r2SCAN-D4//ωB97X-D3(BJ) run on dipolar dissociation (DD) channel e⁻ + NbOF2 → F⁻ + [NbOF]⁺ + e⁻ (gas phase) (remark: not checked against measurements) finished: thermochemical threshold energy at 0 K = 11.19 eV
DFT-r2SCAN run on (Ca, Zr)-codoped w-AlN with Ca on 8.33% and Zr on 8.33% of cation sites, σ = 0, monodomain, single SQS configuration, Al40Ca4Zr4N48 (remark: not checked against measurements) finished: piezoelectric constant e33 = 1.68 C/m², piezoelectric constant e31 = -0.63 C/m², piezoelectric constant e15 = -0.35 C/m², piezoelectric constant e31,f of a clamped film = -1.29 C/m²
r2SCAN-D4/SMD//B3LYP-D4 with no outer waters and a literature proton hydration energy run on ionization of the monoanion [WO2(C2H3O2)(OH)2(H2O)]⁻ to the dianion [WO2(C2H3O2)(OH)3]²⁻ and H⁺ in aqueous media, ligand, in any protonation state: acetate (remark: the same calculation in ωB97M-V/SMD missed its lab check; the method's mean absolute error on like measurements is 4.0 log units) finished: pKa at 25 °C = 11.7
RPBE//rev-vdW-DF2 run on CH2CH adsorbed on Al/Ni-terminated NiAl(110) precovered with 6.4 Al(CH3) per nm², 0.94 nm² cell (remark: the same calculation in rev-vdW-DF2 missed its lab check on clean surfaces; the layer rearranges into a higher form than its reference, and a lower one may exist) finished: formation energy (against CH4(g) and H2(g)) = 4.20 eV, change in adsorption energy from the clean surface (positive if weaker) = 1.03 eV
PBE0-D3(BJ)//ωB97X-D3(BJ) run on the product complex of the gas-phase protolysis Al(N(CH3)2)3 + HI → Al(N(CH3)2)2I + HN(CH3)2, singlet (remark: not checked against measurements) finished: enthalpy at 298 K relative to the separated reactants = -201.9 kJ/mol
DFT-r2SCAN run on bcc Mo(100) under a graphene monolayer, lateral cell area of 159 Å² (remark: not checked against measurements; the bare face reconstructs in this cell) finished: fraction of reflected electrons that keep their in-plane wavevector = 0.74, fraction of electrons reflected into another band = 0.37
ωB97M-V//ωB97X-D3(BJ) run on dipolar dissociation (DD) channel e⁻ + SnHF → H⁻ + [SnF]⁺ + e⁻ (gas phase) (remark: not checked against measurements) finished: thermochemical threshold energy at 0 K = 9.01 eV
PBEsol + Boltzmann transport with a constant mean free path run on SrRu4Sb12 in Im-3, r2SCAN structure (remark: the same calculation in r2SCAN missed its lab check; may not be converged) finished: apparent carrier density from the size of the mean Hall coefficient at 295 K = 0.548 ×10²² cm⁻³, Hall mobility at 295 K per nm of mean free path = 2.29 cm²/(V s)
LAK on r2SCAN geometries run on underdense amorphous InGaZnO4 of density 5.53 g/cm³, In atom (with a share of the trapped electrons; neighbours O at 2.15, 2.21 and 2.26 Å; nearest metal Zn at 3.05 Å; 1.56 Å from the defect) at an O vacancy (charge 0; the missing O was bonded to 2 In and 1 Zn; nearest metals In at 1.6 Å, In at 1.9 Å, Zn at 3.4 Å, Zn at 3.4 Å and Zn at 3.5 Å) (remark: such values missed their lab check, which had only other elements; a learned potential made the glass) finished: quadrupole coupling C_Q of ¹¹⁵In = -336 MHz, field-gradient asymmetry η = 0.29
RPBE//rev-vdW-DF2 run on reaction Al(CH3)3* → Al(CH3)2* + CH3* on Al-terminated θ-CuAl2(001) precovered with 15.7 Al per nm², simulation cell of 1.46 nm² in the surface plane (remark: the surface itself rearranges; an adsorbed state may be short-lived; the top lies below the separated reactants or products) finished: activation barrier from the adsorbed reactant = -0.12 eV
optB88-vdW//rev-vdW-DF2 run on surface reaction Ru(cyclo[CCHCHCHCH])(CH3)(CO)2_ads → Ru(CH3)(CO)2_ads + cyclo[CCHCHCHCH]_ads on Ru(0001) (remark: the same calculation in rev-vdW-DF2 missed its lab check) finished: activation barrier from the adsorbed reactant = 0.99 eV
ωB97M-V//ωB97X-D3(BJ) run on gas-phase reaction MoO2(OH)2⁻ → MoO(OH)2 + O⁻ (remark: not checked against measurements; unsure, as CCSD(T) disagrees; a ground state's spin is unsure) finished: dissociation energy at 0 K = 6.40 eV
DFT-HSE06 run on peroxide O-O bond arising from self-trapping of holes (net charge +2) in the amorphous In2O3 network, within a few Å of an O site at EV, initial d(O–In) = 2.09, 2.15, 2.25 Å (remark: a learned potential made the glass; not checked against measurements, and a related check on crystals missed; one site in one model) finished: transition level below conduction band (+2/0) = 1.04 eV, transition level above valence band (+2/0) = 1.09 eV
transition-state theory on ωB97M-V//r2SCAN+rVV10 run on a-HfO2 with a surface OH coverage of 6.7 per nm², reaction O-[C4H12NSi]* + HfCp2Me2 → O-Hf(C5H5)2Me* + [C4H12NSi]Me (HfCp2Me2 = bis(cyclopentadienyl)dimethylhafnium) at a full inhibitor layer of bis(dimethylamino)dimethylsilane (bound by SiMe2(NMe2)2 + H* → SiC4H12N* + C2H7N; 1.7 per nm²), less one molecule per cell,, 1.19 nm² surface unit cell, gas-phase pressure of 10 Pa (remark: not checked against measurements; an unconfirmed saddle; one patch of a glass that a learned potential made; other bonds change too; with estimated vibrations) finished: log10 of the net rate per site in s⁻¹, ignoring competing reactions (150 °C) = -22.3, log10 of the net rate per site in s⁻¹, ignoring competing reactions (250 °C) = -18.1, log10 of the net rate per site in s⁻¹, ignoring competing reactions (350 °C) = -15.7
r2SCAN+rVV10 run on tetragonal (P42/nmc) phase of HfO2 doped with Ca on 3.12% of cation sites, with 1.56% of the O sites vacant for charge compensation, film constrained in plane to the (111) net of the polar phase, biaxially strained by -2%, own lowest-energy orientation, alloy modeled by one Hf31CaO63 SQS (remark: not checked against measurements; the tetragonal cell is distorted, and is tetragonal only on average) finished: shortest edge of the pseudocubic cell = 5.095 Å, middle edge of the pseudocubic cell = 5.095 Å, longest edge of the pseudocubic cell = 5.236 Å
r2SCAN ΔSCF run on wurtzite gallium nitride in P63mc, Cu_i, charge +1, atom: Ga with 4 N at 1.90 to 2.05 Å and 1 Cu at 2.37 Å, 2.4 Å from the defect (remark: such values missed their lab check, which had only other elements) finished: core-level Ga 2p binding-energy shift (relative to the perfect crystal) = 0.66 eV, initial-state part of the Ga 2p shift (relative to the perfect crystal) = 0.74 eV, final-state (screening) part of the Ga 2p shift (relative to the perfect crystal) = -0.08 eV
harmonic transition-state theory on rev-vdW-DF2 run on the reaction CNH2* → CNH* + H* on Si-terminated tetragonal MoSi2(112) (remark: this method missed its lab check on barriers) finished: log10 of the forward rate constant in s⁻¹ (200 °C) = 1.8, log10 of the forward rate constant in s⁻¹ (300 °C) = 3.8, log10 of the forward rate constant in s⁻¹ (400 °C) = 5.2, log10 of the backward rate constant in s⁻¹ (300 °C, per site at unit coverages) = 2.3
r2SCAN+rVV10 run on OH-terminated α-quartz SiO2(0001) (geminal silanols, 9.7 OH/nm²), etch step (*O)2Si(OH)2 + H3PO4(g) → (*O)Si(OH)2(OPO(OH)2) + *OH (H3PO4 breaking the Si-O back bond), periodic slab with a lateral area of 1.44 nm² finished: length of the new Si-O bond in the product = 1.67 Å, length of the new O-H bond in the product = 0.98 Å
r2SCAN+rVV10 run on Ni_3/GaAs(110) (clean surface), lowest-energy configuration found, surface reaction allowed (remark: an atom lies within the surface; it reacts with the surface, and a lower structure may well be missing) finished: shortest Ni-Ni distance within the cluster = 2.40 Å, shortest distance to a surface As atom = 2.29 Å, net Bader charge on the cluster = -0.02 e, net Hirshfeld spin moment on the cluster = 1.2 μB, adhesion energy against the free cluster frozen in this shape (positive if bound) = 8.08 eV
r2SCAN+rVV10 run on B- and P-doped silica glass with B:P:Si = 3:2:14 (simulated as Si28B6P4O75), reaction B-O + HF → B-F + H-O of one molecule with one B-O bond, attack at B 3-fold coordinated by O, leaving O linked to 1 B and 1 Si with a 134° bond angle, one 1.35 Å bond chosen for low product energy (remark: this method missed its lab check on reaction energies; the glass is a bond-switching model; the attacked bond doesn't fully break) finished: reaction energy (from the free gas and the empty glass, negative if favourable) = -1.16 eV
PBE0-D3(BJ)/SMD//B3LYP-D4 run on the aqueous cleavage of the Si-H bond of Si-H on the dimer of a nine-atom cage cut from Si(100) and capped with H (a cluster model of silicon) by F⁻, 3 further explicit waters, etchant at 1 mol/L, associative path (remark: this method missed its lab check; B3LYP-D4 and ωB97M-V disagree, so the saddle may be misplaced; a lower path may exist) finished: Gibbs energy barrier at 25 °C (largest rise from the reactants or any minimum reached first) = 146.2 kJ/mol, log10 of the Eyring rate per bond in s⁻¹ (25 °C, 1 mol/L of etchant) = -12.8
HSE06 on r2SCAN geometries run on SiC (polytype 3C, space group F-43m, dopant Bi, C-site dopant occupancy 3.12%, concentration 1.5×10²¹ cm⁻³), neutral dopants arranged periodically, fixed undoped r2SCAN cell, without spin-orbit interaction (remark: not checked against measurements; the valence band edge is ill-defined) finished: mean energy of the Bi p level in the valence band (above the valence band edge) = -0.13 eV, bottom of the Bi p level in the valence band (above the valence band edge) = -0.13 eV, top of the Bi p level in the valence band (above the valence band edge) = -0.13 eV, filling of the Bi p level in the valence band = 100 %, share on Bi of the Bi p level in the valence band = 34 %
r2SCAN on HSE06 geometries run on c-silicon, Nb_Si, charge 0, spin 1/2, about D2d symmetry, nucleus: Nb with 4 Si at 2.51 to 2.52 Å, part of the defect and with the most spin (remark: transition-metal guests' couplings missed their lab check; the orbital term is left out, and may be large; in a test radical the isotropic part was over 25% off the all-electron value) finished: axial ⁹³Nb hyperfine coupling b (A∥ = a + 2b) = -46.2 MHz
r2SCAN+rVV10 run on one Au atom on free-standing monolayer 1H-WS2 with two neighbouring S vacancies in the upper face, where it lands from above finished: Bader charge of Au = -0.27 e, Hirshfeld moment of Au = 0.07 μB, net spin moment = 1 μB, shortest Au-W distance = 2.69 Å
HSE06 on r2SCAN+rVV10 geometries run on P21/c ZrO2 with 12.5% of the cations replaced by Gd, charge-balanced by O vacancies at 3.12% site concentration, film constrained in plane to the (001) net of the polar phase, biaxially strained by -2%, own lowest-energy orientation, alloy modeled by one Zr28Gd4O62 SQS (remark: not checked against measurements; 4f levels left out) finished: computed band gap (counting any defect levels) = 5.16 eV
RPBE run on Cl at the Σ9 (114)[1-10] symmetric tilt grain boundary in fcc Rh, one solute atom per 1.23 nm² (remark: only its sign in r2SCAN was checked against measurements; the fracture surfaces are metastable) finished: Rice-Wang change in the work of separation per solute atom (negative if embrittling) (solute left where the cleavage finds it) = -3.12 eV
ωB97M-V//ωB97X-D3(BJ) run on gas-phase dissociation TiCpH → TiCp + H (remark: not checked against measurements; a ground state's spin is unsure) finished: bond dissociation energy at 0 K = 3.26 eV
ωB97M-V//PBE0-D3(BJ) run on gas-phase reaction Nb(NtBu)Et3 → Nb(NtBu)Et2 + Et (remark: not checked against measurements) finished: bond dissociation enthalpy at 298 K = 269.4 kJ/mol, Gibbs energy of reaction at 298 K and 1 bar = 216 kJ/mol, Gibbs energy of reaction at 500 K and 1 bar = 178 kJ/mol, Gibbs energy of reaction at 700 K and 1 bar = 139 kJ/mol
PBE0-D3(BJ)//ωB97X-D3(BJ) run on gas-phase dissociation Hthd → thd + H, parent molecule: 2,2,6,6-tetramethyl-3,5-heptanedione (enol), thd: the neutral radical of the 2,2,6,6-tetramethyl-3,5-heptanedionato ligand (remark: not checked against measurements) finished: bond dissociation energy at 0 K = 4.10 eV
rev-vdW-DF2 run on solid Sn(C8H15N2)2 (C8H15N2 has SMILES CC(C)(C)N=C1CCC[N-]1), P21/c phase, molecular solid, 4 formula units in each primitive cell finished: mean Sn-N bond length = 2.317 Å, shortest intermolecular C-H contact = 2.64 Å, shortest intermolecular H-H contact = 2.13 Å, shortest intermolecular N-H contact = 2.80 Å, shortest intermolecular Sn-C contact = 3.91 Å
DFT-PBEsol run on intermetallic Li2Pt in P6/mmm, r2SCAN-optimized geometry (remark: the lattice has imaginary phonons at 295 K in one or more functionals) finished: ballistic conductance per area (across the (0001) plane) = 0.873 ×10¹⁵ S/m², ballistic conductance per area (across the (10-10) plane) = 0.330 ×10¹⁵ S/m², ballistic conductance per area (across the (11-20) plane) = 0.322 ×10¹⁵ S/m², ballistic conductance per area (across the (10-11) plane) = 0.727 ×10¹⁵ S/m²
ωB97M-V//ωB97X-D3(BJ) run on dissociation of gaseous TeHBr⁺ into TeBr and H⁺ (remark: not checked against measurements) finished: dissociation energy at 0 K = 7.22 eV